Calculated properties

## amorphous InGaZnO4 of low density (4.75 g/cm³), O atom (neighbours Zn at 1.97 Å (which has 3 O), Zn at 2.11 Å (3 O), In at 2.15 Å (5 O), In at 2.16 Å (5 O); 2.72 Å from the defect) at an O vacancy holding one H (charge +1; as H on metal; the missing O was bonded to 1 In and 3 Zn; nearest metals Zn at 1.9 Å, In at 1.9 Å, Zn at 2.0 Å, Zn at 3.1 Å and Zn at 3.2 Å)
LAK on r²SCAN geometries results
remark: such values missed their lab check; a learned potential made the glass
quadrupole coupling C_Q of ¹⁷O: 2.25 MHz
field-gradient asymmetry η: 0.61